Computed values

| Formula | Symmetry | Case | Functional | Remark | ⁹¹Zr nuclear quadrupole coupling constant (NQCC) [MHz] | Voronoi spin population of the atom [electrons] |
|---|---|---|---|---|---|---|
| HfZrO₄ | Pc, No. 7 | (La(Hf)–Si(Hf)) defect complex, polar orthorhombic phase, Hf and Zr in alternate (001) planes, charge 0, spin 1/2, about C1 symmetry, nucleus: Zr with 7 O at 2.05 to 2.26 Å, 2.26 Å from the atom with the most spin | DD-PBE0 on HSE06 geometries | a lower, rearranged state exists | -42.0 | -0.011 |
| monoclinic ZrO2 | P21/c | Cl on O's site next to N on O's site, charge +3, spin 1/2, on the O site with 3 Zr at a mean 2.09 Å and the O site with 3 Zr at a mean 2.09 Å, about C1 symmetry, nucleus: Zr with 7 O at 2.03 to 2.28 Å, 3.1 Å from the atom with the most spin | r2SCAN on HSE06 geometries | - | -27.3 | 0.011 |